{"formula": "wurtzite-kesterite Ag₂ZnSiS₄", "xc": "first-order quasi-harmonic phonons in HSE06 (with r²SCAN's k-mesh correction)", "HSE06 equilibrium volume at room temperature with phonon contributions [Å³ per atom]": 21.43, "fraction of the positive contribution to thermal expansion canceled by modes with negative Grüneisen parameters at room temperature (HSE06) [%]": 4}
{"formula": "Mg4B6O13", "sg": "I-43m", "xc": "first-order quasi-harmonic phonons in HSE06 (with r²SCAN's k-mesh correction)", "HSE06 equilibrium volume at room temperature with phonon contributions [Å³ per atom]": 9.17, "fraction of the positive contribution to thermal expansion canceled by modes with negative Grüneisen parameters at room temperature (HSE06) [%]": 12, "lattice thermal expansion coefficient (1/a)(da/dT) at room temperature using HSE06 [ppm/K]": 3.0, "b-axis CTE (HSE06, 300 K) [ppm/K]": 3.0, "HSE06 α_c at room temperature [ppm/K]": 3.0, "CLTE in the direction of lowest expansion (HSE06, 300 K) [ppm/K]": 3.0}
{"formula": "In2Ga3O6N", "sg": "R3m", "xc": "first-order quasi-harmonic phonons in HSE06 (with r²SCAN's k-mesh correction)", "HSE06 equilibrium volume at room temperature with phonon contributions [Å³ per atom]": 11.60, "fraction of the positive contribution to thermal expansion canceled by modes with negative Grüneisen parameters at room temperature (HSE06) [%]": 2}
{"formula": "InAl₄N₅", "sg": "Cmc2₁, No. 36", "xc": "first-order quasi-harmonic phonons in HSE06 (with r²SCAN's k-mesh correction)", "HSE06 equilibrium volume at room temperature with phonon contributions [Å³ per atom]": 11.32, "fraction of the positive contribution to thermal expansion canceled by modes with negative Grüneisen parameters at room temperature (HSE06) [%]": 1}